Calculated properties

We ran LDA on a neutral Lu-on-K antisite in KLuO2 [R-3m] (periodic cell with 28 atoms) and found that its net spin magnetisation per cell is 0.003 Bohr magnetons and its largest atomic spin magnetic moment is 0.001 Bohr magnetons.

We ran r²SCAN on a Ni-on-Cd substitution in cinnabar-phase CdTe (1 out of 12) and found that its net spin magnetisation per cell is 2 Bohr magnetons and its largest atomic spin magnetic moment is 1.339 Bohr magnetons.

We ran Hartree-Fock on a neutral vacant K site in K2NaRhH6 [P-3m1] (periodic cell with 30 atoms) and found that its net spin magnetisation per cell is 1 Bohr magnetons and its largest atomic spin magnetic moment is 0.083 Bohr magnetons.

When a neutral vacant P site (site 1 of 4) in In5Ga3P4As4 [R3m] (periodic cell with 48 atoms) is calculated with LDA (remark: doubtful: the moment doesn't fit the electron count, so bands are partly filled on this k-mesh), the net spin magnetisation per cell is 0.634 Bohr magnetons and the largest atomic spin magnetic moment is 0.128 Bohr magnetons.

When a neutral vacant Ti site in Ba3Ti2SnO9 [P-3m1] (periodic cell with 30 atoms) is calculated with r²SCAN, the net spin magnetisation per cell is 4 Bohr magnetons and the largest atomic spin magnetic moment is 0.643 Bohr magnetons.

We ran PBEsol+SOC on a Ce-on-Ba substitution in scheelite-type BaMoO4 [I41/a] (1 out of 4) and found that its net spin magnetisation per cell is 1.925 Bohr magnetons, its largest atomic spin magnetic moment is 0.942 Bohr magnetons and its magnitude of the largest atomic orbital magnetic moment is 0.959 Bohr magnetons.

When Mn substituting for Cu in ZrCuGa [Pnma] (1 in 8) is calculated with GGA-PBEsol (remark: doubtful), the net spin magnetisation per cell is 1.679 Bohr magnetons.

We ran AM05 on a Pt-on-Mn substitution in Sr3MnN3 [Cmcm] (1 out of 4) and found that its net spin magnetisation per cell is 1 Bohr magnetons and its largest atomic spin magnetic moment is 1.193 Bohr magnetons.